First-principles data

Al$_{2}$O$_{3}$ with an amorphous structure, reaction Al-O + HF → Al-F + H-O of one molecule with one Al-O bond, final state of the reaction at one typical site: 1.79 Å bond, attacked Al with 4 O neighbors, leaving O with 3 Al neighbors, angles to the bond 125° and 134°
functional: r²SCAN+rVV10
remark: a learned potential made the glass; other bonds change too; the molecule falls apart with no barrier; the attacked bond doesn't fully break
q$_{Bader}$(attacked Al): 2.51 e
partial charge (Bader) on the leaving O: -1.55 e
Bader charge on the F atom of the molecule: -0.90 e
Bader effective charge of the H atom that undergoes transfer: 0.66 e

AlN with an amorphous structure, reaction Al-N + HF → Al-F + H-N of one molecule with one Al-N bond, at one 1.9 Å bond picked as typical, with the attacked Al bonded to 4 N, and the leaving N to 4 Al at angles of 112°, 116° and 121° to the bond, before the molecule comes
functional: r²SCAN+rVV10
remark: a learned potential made the glass
q$_{Bader}$(attacked Al): 2.41 e
partial charge (Bader) on the leaving N: -2.40 e

amorphous HfAl2O5, reaction Al-O + HF → Al-F + H-O of one molecule with one Al-O bond, at one 1.82 Å bond picked as typical, with the attacked Al bonded to 5 O, and the leaving O to 3 Al at angles of 98° and 132° to the bond, before the molecule comes
functional: r²SCAN+rVV10
remark: a learned potential made the glass
q$_{Bader}$(attacked Al): 2.52 e
partial charge (Bader) on the leaving O: -1.66 e

MgAl$_{2}$O$_{4}$ with an amorphous structure, reaction Al-O + H2O → Al-OH + H-O of one molecule with one Al-O bond, at one 1.75 Å bond picked for a low product, with the attacked Al bonded to 4 O, and the leaving O to 2 Al and 1 Mg at angles of 96° and 132° to the bond, before the molecule comes
functional: r²SCAN+rVV10
remark: a learned potential made the glass
q$_{Bader}$(attacked Al): 2.47 e
partial charge (Bader) on the leaving O: -1.66 e

Al$_{2}$SiO$_{5}$ with an amorphous structure, reaction Al-O + H2O → Al-OH + H-O of one molecule with one Al-O bond, reactant complex, one representative bond of original length 1.8 Å between the attacked Al (bound to 4 O) and the leaving O (bound to 3 Al, at 123° and 127° to the bond)
functional: r²SCAN+rVV10
remark: a learned potential made the glass; other bonds change too
q$_{Bader}$(attacked Al): 2.51 e
partial charge (Bader) on the leaving O: -1.66 e
Bader charge on the O atom of the molecule: -1.42 e
Bader effective charge of the H atom that undergoes transfer: 0.64 e